DFT results

formula  functional  remark  result
melt-quenched amorphous (SiO$_2$)$_{0.69}$(ZnO)$_{0.31}$  r²SCAN+rVV10  a learned potential made the glass  density (d) 2.935 g/cm³; Young's modulus 61.0 GPa; mean number of nearest neighbours around a cation 3.94; mean bond length 1.725 Å; formation energy per atom (E$_{form}$) -2.62 eV atom⁻¹
melt-quenched amorphous (Ta$_2$O$_5$)$_{0.291}$(HfO$_2$)$_{0.507}$(La$_2$O$_3$)$_{0.201}$  r²SCAN with HSE06's shift  a learned potential made the glass  calculated optical gap E$_{opt}$ from Tauc extrapolation 5.03 eV; refractive index (633 nm) 2.079
melt-quenched amorphous Hf$_{0.6}$La$_{0.4}$O$_{0.79}$N$_{0.67}$  r²SCAN+rVV10  a learned potential made the glass  density (d) 8.094 g/cm³; Young's modulus 104 GPa; mean number of nearest neighbours around a cation 5.77; mean bond length 2.288 Å; formation energy per atom (E$_{form}$) -2.75 eV atom⁻¹
melt-quenched amorphous (ZnO)$_{0.622}$(SnO$_2$)$_{0.267}$(Ga$_2$O$_3$)$_{0.111}$  r²SCAN+rVV10  a learned potential made the glass  density (d) 5.809 g/cm³; Young's modulus 107 GPa; mean number of nearest neighbours around a cation 4.72; mean bond length 1.994 Å; formation energy per atom (E$_{form}$) -1.71 eV atom⁻¹
melt-quenched amorphous (SiO$_2$)$_{0.726}$(Al$_2$O$_3$)$_{0.274}$  r2SCAN  a learned potential made the glass  formation energy per atom (ΔE$_f$) -2.972 eV atom⁻¹
melt-quenched amorphous As$_{24}$Sb$_{38}$Se$_{33}$S$_5$ (at.%)  r²SCAN with HSE06's shift  a learned potential made the glass  refractive index (1550 nm) 3.837
amorphous Si53Al47 oxynitride with 37% N  r2SCAN  a learned potential made the glass  low-frequency dielectric constant 8.15
amorphous Al58Si25Ti11La6 oxide  r²SCAN with HSE06's shift  a learned potential made the glass  calculated optical gap E$_{opt}$ from Tauc extrapolation 4.28 eV; refractive index (633 nm) 1.731
melt-quenched amorphous (SiO$_2$)$_{0.78}$(P$_2$O$_5$)$_{0.099}$(CaO)$_{0.121}$  r2SCAN  a learned potential made the glass  low-frequency dielectric constant 4.79
amorphous Al81Zr19 oxide  r2SCAN  a learned potential made the glass  low-frequency dielectric constant 12.5
melt-quenched amorphous (HfO$_2$)$_{0.464}$(SiO$_2$)$_{0.371}$(MgO)$_{0.134}$(Al$_2$O$_3$)$_{0.031}$  r2SCAN  a learned potential made the glass  low-frequency dielectric constant 11.4
melt-quenched amorphous Zr$_{0.57}$Al$_{0.27}$Y$_{0.16}$O$_{1.53}$N$_{0.17}$  r2SCAN  a learned potential made the glass  low-frequency dielectric constant 20.5
melt-quenched amorphous Ga$_{12}$Si$_{25}$Te$_{42}$Se$_{21}$ (at.%)  r²SCAN+rVV10  a learned potential made the glass  density (d) 4.314 g/cm³; Young's modulus 20.2 GPa; mean number of nearest neighbours 2.85; mean bond length 2.491 Å; formation energy per atom (E$_{form}$) -0.185 eV atom⁻¹
amorphous Al55Zr34Si11 oxide  r²SCAN+rVV10  a learned potential made the glass  density (d) 3.970 g/cm³; Young's modulus 142 GPa; mean number of nearest neighbours around a cation 5.09; mean bond length 1.931 Å; formation energy per atom (E$_{form}$) -3.34 eV atom⁻¹
melt-quenched amorphous ZrO$_2$–TiO$_2$ (86 mol% ZrO$_2$, 14 mol% TiO$_2$)  r²SCAN+rVV10  a learned potential made the glass  density (d) 5.191 g/cm³; Young's modulus 137 GPa; mean number of nearest neighbours around a cation 6.36; mean bond length 2.105 Å; formation energy per atom (E$_{form}$) -3.61 eV atom⁻¹
melt-quenched amorphous ZnO–In$_2$O$_3$–SnO$_2$ (65.1 mol% ZnO, 14.3 mol% In$_2$O$_3$, 20.6 mol% SnO$_2$)  r²SCAN+rVV10  a learned potential made the glass  density (d) 6.193 g/cm³; Young's modulus 103 GPa; mean number of nearest neighbours around a cation 4.84; mean bond length 2.054 Å; formation energy per atom (E$_{form}$) -1.65 eV atom⁻¹
melt-quenched amorphous As$_5$Se$_{10}$S$_{85}$ (at.%)  r²SCAN with HSE06's shift  a learned potential made the glass  refractive index (1550 nm) 2.129
amorphous Ti64Ta36 oxide  r2SCAN  a learned potential made the glass  low-frequency dielectric constant 25.4
melt-quenched amorphous Si$_{0.65}$La$_{0.35}$O$_{0.86}$N$_{0.65}$  r2SCAN  a learned potential made the glass  low-frequency dielectric constant 15.0
melt-quenched amorphous Ge$_{14}$Sb$_9$Te$_{16.2}$Se$_{60.8}$ (at.%)  HSE06  a learned potential made the glass  calculated bandgap energy with band tails omitted 1.91 eV
amorphous Fe68B25Hf7  r2SCAN  a learned potential made the glass  density (d) 8.193 g/cm³; mean number of nearest neighbours 12.0; mean bond length 2.477 Å; formation energy per atom (E$_{form}$) -0.0535 eV atom⁻¹
melt-quenched amorphous Ge$_{36}$Sb$_{15}$Se$_{44}$S$_5$ (at.%)  r2SCAN  a learned potential made the glass  low-frequency dielectric constant 21.3
melt-quenched amorphous Ge$_{15}$Si$_{24}$Se$_{51}$S$_{10}$ (at.%)  r²SCAN with HSE06's shift  a learned potential made the glass  refractive index (1550 nm) 2.345
melt-quenched amorphous Ga$_{13}$Ge$_{23}$Sb$_{23}$Se$_{41}$ (at.%)  r2SCAN  a learned potential made the glass  low-frequency dielectric constant 19.0
melt-quenched amorphous Ga$_{18}$Ge$_{25}$As$_{27}$Se$_{30}$ (at.%)  r2SCAN  a learned potential made the glass  low-frequency dielectric constant 16.7
melt-quenched amorphous (Nb$_2$O$_5$)$_{0.46}$(TiO$_2$)$_{0.54}$  r²SCAN+rVV10  a learned potential made the glass  density (d) 4.293 g/cm³; Young's modulus 83.2 GPa; mean number of nearest neighbours around a cation 5.58; mean bond length 1.947 Å; formation energy per atom (E$_{form}$) -2.99 eV atom⁻¹
melt-quenched amorphous Al2O3-ZrO2-BaO (37.9 mol% Al2O3 and 15.2 mol% BaO, balance ZrO2)  r²SCAN with HSE06's shift  a learned potential made the glass  calculated optical gap E$_{opt}$ from Tauc extrapolation 5.52 eV; refractive index (633 nm) 1.856
amorphous Si71B24Al5 oxynitride with 63% N  r2SCAN  a learned potential made the glass  low-frequency dielectric constant 6.88
amorphous Si77La23 oxynitride with 76% N  r²SCAN+rVV10  a learned potential made the glass  density (d) 3.928 g/cm³; Young's modulus 140 GPa; mean number of nearest neighbours around a cation 4.68; mean bond length 2.030 Å; formation energy per atom (E$_{form}$) -1.71 eV atom⁻¹
melt-quenched amorphous B$_{37}$H$_{39}$Si$_{24}$ (2.020 g/cm3)  r²SCAN+rVV10  a learned potential made the glass  Young's modulus 107 GPa; mean number of nearest neighbours 5.26; mean bond length 1.938 Å; formation energy per atom (E$_{form}$) 0.115 eV atom⁻¹; pressure (p) 6.9 GPa
melt-quenched amorphous (La$_2$O$_3$)$_{0.333}$(SiO$_2$)$_{0.36}$(TeO$_2$)$_{0.307}$  r²SCAN with HSE06's shift  a learned potential made the glass  calculated optical gap E$_{opt}$ from Tauc extrapolation 4.27 eV; refractive index (633 nm) 1.938
melt-quenched amorphous Si$_{0.93}$Zr$_{0.07}$O$_{0.36}$N$_{1.09}$  r2SCAN  a learned potential made the glass  low-frequency dielectric constant 8.70